Formula, Space group, System, Functional, Al-O bond length (4 nearest O atoms) [Å], 5th to 6th shortest Al–O interatomic distance [Å]
rutile SnO2, "P42/mnm, tetragonal", "Al_Sn defect, neutral charge state with 1 unpaired electron", r2SCAN, 1.94, 1.96